Ta$_{5}$V$_{2}$ [R-3m] by PET-OMat-S (machine-learned potential) -> ΔE$_{f}$ 0.04 eV per atom
In3AuAl3Ge2 [P-62m] by DFT (LDA) (remark: doubtful: it includes the strain energy of another functional's geometry) -> ΔE$_{f}$ -0.05 eV per atom
OsNiF6 [R-3] by DFT-PBEsol -> ΔE$_{f}$ -1.61 eV per atom
Sc2SSeTe [Pm, monoclinic] by HSE06+D3(BJ) (remark: doubtful: it includes the strain energy of another functional's geometry) -> ΔE$_{f}$ -1.84 eV per atom